formula; space group; system; functional; remark; result
(100)-oriented Si0.5Ge0.5 with a 2×1 surface whose dimer atoms each carry one Cl; -; "etch step (*Ge)(*Si)GeCl2 + H(g) → (*Si)GeHCl2 + *Ge• (H• breaking the Ge-Ge back bond; once the site has reacted with 1 Cl2), at a site with one Ge that starts bonded to Cl at 2.18, Cl at 2.27, Si at 2.44 and Ge at 2.52 Å, whose 2.52 Å bond breaks, 1.22 nm² cell"; r2SCAN+rVV10; "includes the strain of a crowded layer; one random arrangement of the alloy"; zero-point energy term in the adsorption energy of the pre-reaction complex 0.02 eV
vacancy-compensated Ga-doped Pca2₁ Hf0.5Zr0.5O2, Ga on 12.5% of cation sites and vacancies on 3.12% of O sites; -; on a (001) polar-phase template at 0% epitaxial strain, in its own energetically favored orientation, one Hf14Zr14Ga4O62 quasirandom configuration; HSE06 on r2SCAN+rVV10 geometries; not checked against measurements; ΔE vs. polar Pca21 film 0.0 meV per formula unit
hafnium orthosilicate; I41/amd; hydrogen–aluminum defect pair (H_i–Al_Si), charge -1, spin 1/2, about C1 symmetry, nucleus: H with 4 O at 1.90 to 2.13 Å, 1 Al at 1.93 Å and 1 Si at 1.95 Å, part of the defect and with the most spin; HSE; this charge is never the stable one; "smallest-magnitude principal value of the ¹H hyperfine tensor 1212 MHz; ¹H principal hyperfine coupling constant (intermediate in magnitude) 1229 MHz; ¹H HFC Azz (principal value of largest magnitude) 1232 MHz"
vacancy-compensated Ca-doped Pca2₁ Hf0.5Zr0.5O2, Ca on 6.25% of cation sites and vacancies on 3.12% of O sites; -; -2% biaxially strained (001) film, disorder represented by a single Hf15Zr15Ca2O62 SQS, concerted polarization flip, polar and spacer layers exchanging roles; GGA-PBEsol; "the same calculation in r2SCAN+rVV10 missed its lab check; real films switch at far lower fields"; "forward intrinsic coercive field (maximum-slope estimate from the switching path) 8.4 MV/cm; intrinsic Ec from the steepest slope of the path (backward) 2.5 MV/cm"
an O vacancy near the interface of HfO2 on Ga-terminated GaAs(001); -; 3.5 Å into the amorphous HfO2 from interface 2, the lower cation-terminated (001) face of GaAs against HfO2, at a site bonded to 2 Hf; HISS; "one site in one model; includes a wider rearrangement of the stack; the defect moves or rebonds away from this site; a lower structure may be missing; the same calculation in HSE06 missed its lab check"; disproportionation energy U_eff for 2 D^q → D^(q+1) + D^(q−1), q = +1 -0.44 eV
free-standing slab model of the anatase (I41/amd) TiO2 (101) surface containing 6 cation layers; -; Ga-doped on Ti sites in a 2×1 cell, 2 Ga and 1 O vacancy per 39 Å² cell, bare, dopants in the outermost cation layer; one-shot HSE06 on r2SCAN+rVV10 orbitals and geometries; not checked against measurements; solution energy (taking up β-Ga2O3 and giving off rutile TiO2) 0.629 eV per Ga
protonolysis reaction RuCl4(g) + HCOOH(g) → Ru(HCOO)Cl3(g) + HCl(g); -; -; ωB97M-V//ωB97X-D3(BJ) (ωB97X-V for some structures); "this method missed its lab check on transition metals' reaction enthalpies; a ground state's spin is unsure"; "reaction enthalpy ΔHr (298 K) 19.6 kJ mol⁻¹; reaction free energy ΔG at 100 °C and 1 bar 24.3 kJ mol⁻¹; reaction free energy ΔG at 200 °C and 1 bar 24.8 kJ mol⁻¹; reaction free energy ΔG at 300 °C and 1 bar 25.0 kJ mol⁻¹; reaction free energy ΔG at 400 °C and 1 bar 24.9 kJ mol⁻¹"
GeSe with an amorphous structure; -; one H2 molecule, single-cell bottleneck, center-to-nearest-atom distance 2.11 Å in the pristine glass, closest approach 2.54 Å between H and Se; r2SCAN on r2SCAN+rVV10 geometries; "not checked against measurements; a learned potential made the glass"; "permeation energy barrier ΔE_perm (top of the easiest pathway through the glass, with the free gas as zero) 0.74 eV; migration energy Em (deepest site to the peak of the lowest-barrier path across the glass) 0.75 eV"